Computed values

We ran r²SCAN on HSE06 geometries on As on Ge's site next to a vacancy of Ge in rutile GeO2 (P42/mnm) (charge -2, spin 1/2, about C1 symmetry, nucleus: As with 6 O at 1.71 to 1.93 Å, part of the defect, 4.41 Å from the atom with the most spin) (remark: the isotropic part lacks core polarization; in a test radical the isotropic part was over 25% off the all-electron value) and found that its isotropic ⁷⁵As hyperfine coupling a is -1.33 MHz and its axial ⁷⁵As hyperfine coupling b (A∥ = a + 2b) is 0.13 MHz.
We ran DD-PBE0 on HSE06 geometries on the v_Ga-B_Ga complex in cubic GaAs (charge -1, spin 1, about Cs symmetry, nucleus: As with 1 B at 2.16 Å and 3 Ga at 2.49 Å, 3.56 Å from the atom with the most spin) (remark: the isotropic part lacks core polarization) and found that its isotropic ⁷⁵As hyperfine coupling a is 16.2 MHz and its axial ⁷⁵As hyperfine coupling b (A∥ = a + 2b) is 5.49 MHz.
When the Mn_Ga-As_N complex in wurtzite GaN (charge 0, spin 2, about C3v symmetry, nucleus: As with 3 Ga at 2.30 Å and 1 Mn at 2.31 Å, part of the defect, 2.31 Å from the atom with the most spin) is calculated with PBEsol on HSE06 geometries (remark: the isotropic part lacks core polarization; in a test radical the isotropic part was over 25% off the all-electron value), the isotropic ⁷⁵As hyperfine coupling a is -35.6 MHz and the axial ⁷⁵As hyperfine coupling b (A∥ = a + 2b) is -12.4 MHz.
We ran r²SCAN on HSE06 geometries on the N_C-As_C complex in cubic diamond (C) (charge +1, spin 1/2, about Cs symmetry, nucleus: As with 1 N at 1.71 Å and 3 C at 1.77 to 1.78 Å, part of the defect, 2.71 Å from the atom with the most spin) (remark: the isotropic part lacks core polarization; in a test radical the isotropic part was over 25% off the all-electron value) and found that its isotropic ⁷⁵As hyperfine coupling a is 2.10 MHz and its axial ⁷⁵As hyperfine coupling b (A∥ = a + 2b) is -1.45 MHz.
We ran DD-PBE0 on HSE06 geometries on As_In in zinc-blende InP (charge +1, spin 1/2, about Td symmetry, nucleus: As with 4 P at 2.45 to 2.47 Å, part of the defect, 2.45 Å from the atom with the most spin) (remark: the isotropic part lacks core polarization) and found that its isotropic ⁷⁵As hyperfine coupling a is 2933 MHz and its axial ⁷⁵As hyperfine coupling b (A∥ = a + 2b) is 0.00 MHz.